gas-phase reaction S(NEtMe)2 → S(NHMe)(NEtMe) + C2H4 by r2SCAN-D4//PBE0-D3(BJ) (remark: not checked against measurements) -> heat of reaction at 298 K (ΔH, negative if exothermic) 87.2 kJ/mol
gas-phase reaction Ga(OtBu)3 + H2S → Ga(OtBu)2(SH) + tBuOH by r2SCAN-D4//PBE0-D3(BJ) (remark: not checked against measurements) -> heat of reaction at 298 K (ΔH, negative if exothermic) -25.9 kJ/mol
the gas-phase reaction NO → N + O by ωB97M-V//PBE0-D3(BJ) (remark: not checked against measurements; unsure, as CCSD(T) disagrees) -> ΔH$_{rxn}$ at 298 K 637.2 kJ/mol
the gas-phase reaction Al(Me-amd)Cl2 → Al(CH3)Cl2 + CH3NCNCH3, Me-amd: N,N'-dimethylacetamidinate by ωB97M(2)//PBE0-D3(BJ) (remark: not checked against measurements) -> ΔH$_{rxn}$ at 298 K 282.0 kJ/mol
gas-phase oxidative addition Rh(C2H4)Cp + NH3 → RhH(C2H4)(NH2)Cp by ωB97M-V//ωB97X-D3(BJ) (remark: this method missed its lab check on transition metals' reaction enthalpies) -> heat of reaction ΔH at 298 K -4.8 kJ/mol, free enthalpy of reaction Δ$_r$G at 100 °C and 1 bar 51.8 kJ/mol, free enthalpy of reaction Δ$_r$G at 200 °C and 1 bar 67.0 kJ/mol, free enthalpy of reaction Δ$_r$G at 300 °C and 1 bar 81.9 kJ/mol, free enthalpy of reaction Δ$_r$G at 400 °C and 1 bar 96.6 kJ/mol
gas-phase reaction Ti(N(CH3)2)3Cp → Ti(CH3NCH2)(N(CH3)2)Cp + HN(CH3)2 by ωB97M(2)//PBE0-D3(BJ) (remark: not checked against measurements) -> ΔH$_{rxn}$ at 298 K 158.3 kJ/mol
the gas-phase reaction RuCpEt(CO)2 + H2 → RuCpH(CO)2 + C2H6 by r2SCAN-D4//PBE0-D3(BJ) (remark: not checked against measurements) -> heat of reaction at 298 K (ΔH, negative if exothermic) -76.8 kJ/mol
gas-phase reaction Pb(OMe)4 → PbH(OMe)3 + HCHO by ωB97M-V//PBE0-D3(BJ) (remark: not checked against measurements) -> heat of reaction at 298 K (ΔH, negative if exothermic) 45.9 kJ/mol, Δ$_r$G (298 K, 1 bar) 4 kJ/mol, Δ$_r$G (500 K, 1 bar) -29 kJ/mol, Δ$_r$G (700 K, 1 bar) -62 kJ/mol
gas-phase reaction SiBr2Cl2 → SiBrCl2 + Br by PBE0-D3(BJ) -> ΔH$_{rxn}$ at 298 K 365.8 kJ/mol, reaction entropy at 298 K and 1 bar 147 J/(mol K)
gas-phase ligand exchange Pt(acac)2 + Al(CH3)3 → Pt(acac)(CH3) + Al(acac)(CH3)2, acac: acetylacetonate by PBE0-D3(BJ)//ωB97X-D3(BJ) (remark: not checked against measurements) -> heat of reaction ΔH at 298 K -48.4 kJ/mol
gas-phase reaction AlMe2(NEt2) → AlMe2(NHEt) + C2H4 by ωB97M-V//PBE0-D3(BJ) (remark: not checked against measurements) -> heat of reaction at 298 K (ΔH, negative if exothermic) 70.7 kJ/mol, Δ$_r$G (298 K, 1 bar) 19 kJ/mol, Δ$_r$G (500 K, 1 bar) -17 kJ/mol, Δ$_r$G (700 K, 1 bar) -53 kJ/mol
gas-phase reaction MoOBr4 → MoOBr3 + Br by r2SCAN-D4//PBE0-D3(BJ) (remark: not checked against measurements) -> ΔH$_{rxn}$ at 298 K 159.5 kJ/mol